At the r2SCAN meta-GGA level, Sc$_2$TaB$_6$ (P6/mmm) shows an unscreened plasma frequency of 5.08 eV, an rms band velocity at the Fermi level of 7.51 ×10⁵ m/s, a resistivity–mean free path product (ρλ) of 14.5 ×10⁻¹⁶ Ω m², a smallest principal plasma frequency of 5.04 eV, a max. plasma freq. of 5.10 eV and a ρ × λ (best axis) of 14.2 ×10⁻¹⁶ Ω m².
At the r2SCAN meta-GGA level, K$_5$(CN$_2$)$_3$ (Im$\bar{3}$m) shows an unscreened plasma frequency of 0.88 eV, an rms band velocity at the Fermi level of 0.79 ×10⁵ m/s, a resistivity–mean free path product (ρλ) of 62.6 ×10⁻¹⁶ Ω m² and a spin polarisation of the current of -100 %.
At the r2SCAN meta-GGA level, BaPd$_4$In$_2$Sn (R$\bar{3}$m) shows an unscreened plasma frequency of 5.03 eV, an rms band velocity at the Fermi level of 6.56 ×10⁵ m/s, a resistivity–mean free path product (ρλ) of 13.8 ×10⁻¹⁶ Ω m², a smallest principal plasma frequency of 3.24 eV, a max. plasma freq. of 5.72 eV and a ρ × λ (best axis) of 10.7 ×10⁻¹⁶ Ω m².
At the r2SCAN+rVV10 level, La8Sn3Sb3 (C2) shows an unscreened plasma frequency of 1.68 eV, an rms band velocity at the Fermi level of 1.89 ×10⁵ m/s, a resistivity–mean free path product (ρλ) of 36.6 ×10⁻¹⁶ Ω m², a smallest principal plasma frequency of 1.66 eV, a max. plasma freq. of 1.71 eV and a ρ × λ (best axis) of 35.2 ×10⁻¹⁶ Ω m².
At the r2SCAN meta-GGA level, ScMgRhGa (F$\bar{4}$3m) shows an unscreened plasma frequency of 6.05 eV, an rms band velocity at the Fermi level of 7.03 ×10⁵ m/s and a resistivity–mean free path product (ρλ) of 9.55 ×10⁻¹⁶ Ω m².
According to r2SCAN meta-GGA, LaPd (Cmcm) has an unscreened plasma frequency of 4.74 eV, an rms band velocity at the Fermi level of 5.60 ×10⁵ m/s, a resistivity–mean free path product (ρλ) of 12.6 ×10⁻¹⁶ Ω m², a smallest principal plasma frequency of 3.97 eV, a max. plasma freq. of 5.41 eV and a ρ × λ (best axis) of 9.51 ×10⁻¹⁶ Ω m².
According to r2SCAN meta-GGA, Pd$_2$HfSn (Pmmn) has an unscreened plasma frequency of 2.87 eV, an rms band velocity at the Fermi level of 4.18 ×10⁵ m/s, a resistivity–mean free path product (ρλ) of 26.8 ×10⁻¹⁶ Ω m², a smallest principal plasma frequency of 2.51 eV, a max. plasma freq. of 3.06 eV and a ρ × λ (best axis) of 23.5 ×10⁻¹⁶ Ω m².
According to r2SCAN meta-GGA, Y$_2$Pt$_3$AgAl$_4$ (P$\bar{4}$m2) has an unscreened plasma frequency of 4.70 eV, an rms band velocity at the Fermi level of 5.23 ×10⁵ m/s, a resistivity–mean free path product (ρλ) of 12.5 ×10⁻¹⁶ Ω m², a smallest principal plasma frequency of 3.04 eV, a max. plasma freq. of 5.34 eV and a ρ × λ (best axis) of 9.77 ×10⁻¹⁶ Ω m².
At the r2SCAN meta-GGA level, V$_2$CoAl (I4/mmm) shows an unscreened plasma frequency of 2.56 eV, an rms band velocity at the Fermi level of 2.25 ×10⁵ m/s, a resistivity–mean free path product (ρλ) of 18.2 ×10⁻¹⁶ Ω m², a smallest principal plasma frequency of 1.95 eV, a max. plasma freq. of 2.82 eV and a ρ × λ (best axis) of 15.4 ×10⁻¹⁶ Ω m².
At the r2SCAN meta-GGA level, PtCu$_4$ (I4/m) shows an unscreened plasma frequency of 6.68 eV, an rms band velocity at the Fermi level of 8.39 ×10⁵ m/s, a resistivity–mean free path product (ρλ) of 9.47 ×10⁻¹⁶ Ω m², a smallest principal plasma frequency of 6.54 eV, a max. plasma freq. of 6.75 eV and a ρ × λ (best axis) of 9.23 ×10⁻¹⁶ Ω m².
According to r2SCAN+rVV10, La2AlSe (Cmcm) has an unscreened plasma frequency of 2.51 eV, an rms band velocity at the Fermi level of 3.55 ×10⁵ m/s, a resistivity–mean free path product (ρλ) of 29.7 ×10⁻¹⁶ Ω m², a smallest principal plasma frequency of 1.83 eV, a max. plasma freq. of 3.27 eV and a ρ × λ (best axis) of 18.6 ×10⁻¹⁶ Ω m².
At the r2SCAN meta-GGA level, Y$_2$PtSn (P2$_1$/m) shows an unscreened plasma frequency of 2.40 eV, an rms band velocity at the Fermi level of 4.81 ×10⁵ m/s, a resistivity–mean free path product (ρλ) of 43.9 ×10⁻¹⁶ Ω m², a smallest principal plasma frequency of 1.24 eV, a max. plasma freq. of 2.93 eV and a ρ × λ (best axis) of 29.0 ×10⁻¹⁶ Ω m².